First-principles data

| Crystal | Space group | System | Method | Remark | Result |
|---|---|---|---|---|---|
| added Ag atom in a-SiOCN (11% H) | - | q = 0, mean over supercells | r²SCAN | the glass is a bond-switching model | Q_Bader(Ag) at the initial minimum of the migration path 0.08 e; net spin moment at the initial site of the migration path 1 μB; first-neighbor distance of Ag at the starting point of the migration path 2.47 Å; strain energy of the amorphous host at the initial state of the hop 0.77 eV |
| an extra Ag atom in amorphous HfO2 | - | charge 0, mean over cells | r²SCAN | a learned potential made the glass; charge or spin leaves the guest in some cells | Bader net charge qB of Ag at the top of the migration barrier 0.34 e; net spin moment at the transition state of migration 1 μB; shortest interatomic distance to Ag at the migration transition state 2.16 Å; saddle-point strain energy of the amorphous network during migration 2.63 eV |
| hexagonal Al1 N1 Ti2 | P63/mmc | silver interstitial migration | r²SCAN | - | Bader charge of Ag in the lowest-energy configuration -2.67 e; local magnetic moment on Ag in the most stable configuration 0 μB; relaxation volume in the lowest-energy state 16.2 Å³; nearest silver-aluminum separation in the lowest-energy state 2.28 Å; nearest silver-titanium separation in the lowest-energy state 2.82 Å |
| hexagonal C1 Mo1 | P-6m2 | silver interstitial migration | r²SCAN | - | Bader atomic charge of silver in the transition-state configuration -0.19 e; local magnetic moment on Ag in the transition state 0 μB; relaxation volume at the saddle point 21.8 Å³; minimum Ag-C distance at the transition state 2.08 Å; minimum Ag-Mo distance at the transition state 2.33 Å |